Calculated properties

Q: What does PBE give for orthorhombic O$_{4}$PbS (Pmn2$_{1}$)?
A: The θ$_{D}$ from elastic constants is 235.4 K.

Task: estimate the PBEsol result for orthorhombic AsIn$_{3}$PSb (Imm2).
Answer: θ$_{D}$ from elastic constants 232.1 K

Task: estimate the LDA result for Pb2NI (R-3m).
Answer: θ$_{D}$ from elastic constants 169.6 K

Q: What does PBE give for orthorhombic GeO$_{4}$Zr (Cmmm)?
A: The θ$_{D}$ from elastic constants is 630.4 K.

Q: What does PET-OMAD-S (machine-learned potential) give for CsCl-type ClTl?
A: The θ$_{D}$ from elastic constants is 135.3 K.
In the lab, it shows a Debye temperature of 125 K (from elastic constants).

Q: What does PBEsol give for monoclinic GeHfO$_{4}$ (C2/m)?
A: The θ$_{D}$ from elastic constants is 318.3 K.

Task: estimate the r2SCAN result for orthorhombic AsIn$_{3}$Sb$_{2}$ (Imm2).
Answer: θ$_{D}$ from elastic constants 215.2 K

Q: What does optB88-vdW give for trigonal BrCl$_{2}$Rb$_{3}$ (P$\bar{3}$m1)?
A: The θ$_{D}$ from elastic constants is 194.2 K.

Task: estimate the SevenNet-0 (machine-learned potential) result for tetragonal ordered CdSe$_{0.5}$Te$_{0.5}$ (P$\bar{4}$m2).
Answer: θ$_{D}$ from elastic constants 140.7 K

Q: What does r2SCAN+rVV10 give for orthorhombic ordered Sc$_{0.75}$Ga$_{0.25}$N (Pmmm) (keeping the Sc$_{3}$InN$_{4}$ lattice)?
A: The θ$_{D}$ from elastic constants is 722.3 K.

Task: estimate the PBEsol result for trigonal ordered Cd$_{0.25}$Zn$_{0.75}$S$_{0.75}$Se$_{0.25}$ (P3m1).
Answer: θ$_{D}$ from elastic constants 286.8 K

Q: What does PBE give for tetragonal As$_{2}$Ga$_{3}$P (I$\bar{4}$m2)?
A: The θ$_{D}$ from elastic constants is 353.9 K.